{"compound": "tetragonal chromium disilicide (CrSi2)", "space_group": "I4/mmm", "method": "DFT-PBE", "net magnetic moment μ [μB/atom]": 0.0}
{"compound": "orthorhombic BaS3Te", "space_group": "Pnma", "method": "DFT-PBE", "net magnetic moment μ [μB/atom]": 0.0}
{"compound": "monoclinic Ba3Lu4O9", "space_group": "C2/m", "method": "DFT-HSE06", "net magnetic moment μ [μB/atom]": 0.0}
{"compound": "tetragonal Gd2Pd2Sn", "space_group": "P4/mbm", "method": "DFT-r2SCAN", "net magnetic moment μ [μB/atom]": 0.0}